Simulation summary

Formula, Space group, Case, Theory, Remark, Result
Ti2CO, P4/mmm, -, DFT-r2SCAN, -, density of states within about 0.4 eV of the Fermi level 0.447 states/eV per atom; shear modulus (Hill average) 172.7 GPa; Young's modulus (Hill average) 422.7 GPa; energy of mixing from TiC and TiO in the Fm-3m structure -130.6 meV/atom; Poisson's ratio (Hill average) 0.224; longitudinal speed of sound in a polycrystal 9.670 km/s
GaInAg2Sr(010) surface, Imm2, film thickness 8.9 Å, DFT-PBEsol, -, surface energy 0.84 J/m²
Pt4Zr3Si4, C2/m, "Bi dopant on a Si site (BiSi) (next to 6 Pt and 3 Zr), site fraction 1/12", PET-MAD-S 1.6 (machine-learned potential), -, substitution energy 2.95 eV
ZnBeTe2(110) surface, I-42d, film thickness 8.3 Å, DFT-PBEsol, -, ionization potential 5.28 eV
SnSTe(110) surface, Imma, film thickness 11.1 Å, DFT-PBEsol, -, mean distance to the nearest neighbour 2.637 Å; distance between the film's outermost nuclei 9.217 Å; shortest distance between two atoms 2.496 Å
ScAgSnS3, Cmcm, "(010) surface, 6.8 Å film", DFT-r2SCAN, -, electron affinity 3.50 eV
AgCd3Pt, Cm, -, SOGGA, -, density of states within about 0.4 eV of the Fermi level 0.284 states/eV per atom
1T-niobium(IV) selenide, -, "Pb dopant on a Nb site (PbNb), dopant: Pb, 25%", PBEsol+DMFT, -, largest lasting moment of a d shell in the paramagnet 0.133 μB; largest instantaneous moment of a d shell 1.695 μB
GaAl3As4, P3m1, "neutral Ga-on-As antisite (site 7 of 8), 64-atom cell, from the pure elements", WC, doubtful: it includes the strain energy of another functional's geometry, defect formation energy 2.67 eV
Hf2Pt2GaBi, -, "(110) film, about 9 Å thick, with As for the outermost Bi", DFT-PBEsol, -, calculated band gap 0.00 eV
ZnCuO2, P3m1, -, MS2, -, density of states within about 0.4 eV of the Fermi level 0.732 states/eV per atom
BaRuIrGe2, I-4m2, -, PET-OMat-S (machine-learned potential), -, lowest optical phonon at the zone centre (negative if imaginary) 87.87 cm⁻¹
cubic Laves phase Co2Nb, -, "Sb dopant on a Co site (SbCo), dopant: Sb, 25%", WC, -, density of states within about 0.4 eV of the Fermi level 1.310 states/eV per atom
SnPt3S2Se6, -, sheet, r2SCAN+D3(BJ), doubtful, electron affinity 4.71 eV
argentous fluoride(10-10) surface, P6_3/mmc, film thickness 5.3 Å, DFT-HSE06, doubtful: the cell's symmetry or starting geometry may have kept it from a lower structure, electron affinity 5.32 eV
ZnHg2BeSeTe3, Pm, -, PET-MAD-S 1.6 (machine-learned potential), -, bulk modulus 46 GPa